First-principles data

Formula; System; Theory; Mean bond length from Zr to the ligand's phenolic O [Å]; Mean bond length from Zr to the ligand's carboxyl O [Å]; Mean bond length from Zr to water [Å]; Number of hydrogen bonds donated to the outer waters; Number of hydrogen bonds accepted from the outer waters
[Zr(C7H4O3)(H2O)6]²⁺(aq); "square antiprismatic, singlet, ligand bound by 1 carboxyl O and 1 phenolic O; ligand, in any protonation state: salicylate"; B3LYP-D4/C-PCM with 12 explicit outer waters; 2.057; 2.130; 2.272; 11; 1